RPBE + harmonic transition-state theory on rescaled r²SCAN geometries and vibrations predicts that Clᵢ diffusion in Cu (copper) [Fm-3m] (P_Cl₂ = 1 bar, hypothetical dilute solution with compound formation suppressed) (remark: not checked against measurements; the small cell strains the interstitial, raising its energy; the small cell strains the saddle, raising its energy) has a log₁₀ of the permeability Φ (atoms m⁻¹ s⁻¹) at 100 °C of -38.8, a log₁₀ of the permeability Φ (atoms m⁻¹ s⁻¹) at 400 °C of -13.6 and a log₁₀ of the permeability Φ (atoms m⁻¹ s⁻¹) at 800 °C of -1.8. PBEsol + harmonic transition-state theory on rescaled r²SCAN geometries and vibrations predicts that Clᵢ diffusion in TiAl₃ (titanium trialuminide) [I4/mmm] (along the fastest axis, parallel to the (001) plane, HCl and H₂ partial pressures of 1 bar each, dilute-solution approximation, compound formation neglected) (remark: not checked against measurements) has a log₁₀ of the permeability Φ (atoms m⁻¹ s⁻¹) at 100 °C of -44.5, a log₁₀ of the permeability Φ (atoms m⁻¹ s⁻¹) at 400 °C of -17.0 and a log₁₀ of the permeability Φ (atoms m⁻¹ s⁻¹) at 800 °C of -4.2. PBEsol + harmonic transition-state theory on rescaled r²SCAN geometries and vibrations predicts that Nᵢ diffusion in W (tungsten) [Im-3m] (P_N₂ = 1 bar, hypothetical dilute solution with compound formation suppressed) (remark: the same calculation in r2SCAN missed its lab check on diffusivities) has a log₁₀ of the permeability Φ (atoms m⁻¹ s⁻¹) at 100 °C of -8.1, a log₁₀ of the permeability Φ (atoms m⁻¹ s⁻¹) at 400 °C of 3.5 and a log₁₀ of the permeability Φ (atoms m⁻¹ s⁻¹) at 800 °C of 8.9.